Computed values

pristine copper (111) substrate, surface Cu atom (bonded to 9 Cu, and to Mo of the adsorbate; 0.2 Å below the adsorbate-free surface's top heavy atom) beside the adsorbed product of the step MoF6 → MoF5* + F*, areal coverage of 1.14 per square nanometer by PBEsol ΔSCF on r2SCAN+rVV10 geometries (remark: its lab check passed, but had no case like this; may be in another magnetic state; the product may have lower forms) -> Cu 2p3/2 core-level binding energy relative to E_F (calibrated against one experimental peak) 932.73 eV, Cu 2p3/2 relative binding energy (substrate line set to zero) -0.08 eV